Computed values

## diamond (C), Cr<sub>i</sub>, neutral
PBEsol (partly with r2SCAN force constants) + T-matrix and Boltzmann transport results
remark: the same calculation in r2SCAN missed its lab check; from a small supercell, whose images affect the defect strongly; rough, as a distortion around the defect is nearly unstable
defect density required to reduce the lattice thermal conductivity by 10% at 300 K: 6.7e+17 cm^-3
defect density required to reduce the lattice thermal conductivity by 50% at 300 K: 7.9e+18 cm^-3

## wurtzite AlN [P6<sub>3</sub>mc], Ni<sub>Al</sub>, neutral, 3 unpaired electrons, averaged over directions
r2SCAN + T-matrix and Boltzmann transport results
remark: this method missed its lab check; leaves out scattering by the defect's spin or reorientation
defect density required to reduce the lattice thermal conductivity by 10% at 300 K: 7.1e+18 cm^-3
defect density required to reduce the lattice thermal conductivity by 50% at 300 K: 1.2e+20 cm^-3